RPBE//rev-vdW-DF2 predicts that the surface reaction MoN(CO)_ads → Mo(CO)_ads + N_ads on single-crystal Mo(110) has an activation energy from the adsorbed reactant of 0.70 eV. rev-vdW-DF2 predicts that the reaction CH3CH2C(O)CHCCHCH* → CH3CH2C(O)CHCCHC* + H* on Ir(211) (remark: this method missed its lab check) has an activation energy from the adsorbed reactant of 0.83 eV. r²SCAN+rVV10//rev-vdW-DF2 gives the reaction SiN(C(CH3)(NCH3))(CH3)* → Me-amd* + Si* on Ni/Si-terminated NiSi(111) (Me-amd: N,N'-dimethylacetamidinate) (remark: the same calculation in rev-vdW-DF2 missed its lab check; the surface itself rearranges) an activation energy from the adsorbed reactant of 0.71 eV. r²SCAN+rVV10//rev-vdW-DF2 predicts that the reaction CHNH2* → CHNH* + H* on Co(0001) (remark: the same calculation in rev-vdW-DF2 missed its lab check) has an activation energy from the adsorbed reactant of 0.95 eV. optB88-vdW//rev-vdW-DF2 gives decomposition of surface-bound cyclo[C(CH(CH3)2)CHCC(CH3)(O)CHCH] to adsorbed cyclo[C(CH(CH2)(CH3))CHCC(CH3)(O)CHCH] and adsorbed H over Ru(10-15) (remark: the same calculation in rev-vdW-DF2 missed its lab check) an activation energy from the adsorbed reactant of 0.42 eV. RPBE//rev-vdW-DF2 predicts that the reaction Ta(N(CH3)2)(NH2)* → Ta(HN(CH3)2)(NH)* on N-terminated ε-TaN(10-11) has an activation energy from the adsorbed reactant of 1.49 eV. optB88-vdW//rev-vdW-DF2 predicts that the reaction SiCl3I* → SiCl3* + I* on Ru/Si-terminated CsCl-type RuSi(110) (remark: the same calculation in rev-vdW-DF2 missed its lab check) has an activation energy from the adsorbed reactant of 0.35 eV and a transition-state energy referenced to the vapor-phase reactant of -0.44 eV. optB88-vdW//rev-vdW-DF2 gives the surface reaction CHCHCHCCHC_ads → CCHCHCCHC_ads + H_ads on single-crystal Rh(111) (remark: the same calculation in rev-vdW-DF2 missed its lab check) an activation energy from the adsorbed reactant of 0.39 eV.